Ba2LuVO6 [Fm-3m], in the Ba2ScVO6 lattice
functional: DSH
computed direct gap E_g,dir: 3.816 eV

BaCa4Bi2O2 [Pmm2]
functional: r2SCAN+D3(BJ)
remark: doubtful: it includes the strain energy of another functional's geometry
excess enthalpy over a mechanical mixture of P4/mmm Ba5Bi2O2 and P4/mmm Ca5Bi2O2: 61.25 meV per atom

Zr2AuAl3 [R-3m]
functional: AM05
density of states within about 0.2 eV of the Fermi energy: 0.715 states/eV per atom

WNi [Pmma]
functional: PBEsol
density of states within about 0.2 eV of the Fermi energy: 0.814 states/eV per atom
⟨v_F⟩: 3.512 10⁵ m/s

ScLaSi2 [Amm2]
functional: BLYP
volume: 23 Å^3/atom

TiMnIrNi [Pmmm]
functional: r2SCAN
remark: not the ground state
formation enthalpy: -0.6 eV/atom

full-Heusler FeCo2Ge, under uniaxial strain of +1.6% in the [111] direction
functional: HISS
volume: 12 Å^3/atom

La3N2S [P-3m1]
functional: r2SCAN
formation enthalpy: -1.9 eV/atom

Sc2HfTe4 [Cmmm], biaxial ε_∥ = +2%, (001) plane
functional: HSE06
computed energy band gap: 0.0 eV

BeMg2CdTe4 [P-42m]
functional: SevenNet-l3i5 (machine-learned potential)
formation enthalpy: -0.6 eV/atom

ScGa4AlP6 [P3m1]
functional: PET-OMAD-S (machine-learned potential)
formation enthalpy: -0.5 eV/atom

A15 V3Sn, biaxial ε_∥ = +1%, (001) plane
functional: r2SCAN
calculated density: 7.429 g/cm3
mean nearest-neighbor separation: 2.520 Å
min. Sn–1NN distance: 2.754 Å
maximum distance from Sn to its first-shell neighbors: 2.775 Å
lattice strain Δd/d_0 of the (001) planes: -1.006 %